1. sapphire (aluminium oxide), indium-for-aluminum substitution, charge -1, spin 1/2, about C3 symmetry, nucleus: Al with 6 O at 1.82 to 1.99 Å, 3.74 Å from the atom with the most spin, mean of 3 alike: r²SCAN on HSE06 geometries (remark: this charge is never the stable one) quadrupole coupling eQVzz/h of ²⁷Al -3.44 MHz, net spin on the atom (in its Voronoi cell) 0.001 electrons
2. wurtzite aluminum nitride, missing nitrogen atom next to an oxygen-for-nitrogen substitution, charge +1, spin 1/2, about Cs symmetry, nucleus: Al with 3 N at 1.87 to 1.90 Å, 3.1 Å from the atom with the most spin, mean of 2 alike: DD-PBE0 on HSE06 geometries quadrupole coupling eQVzz/h of ²⁷Al 9.49 MHz, net spin on the atom (in its Voronoi cell) 0.143 electrons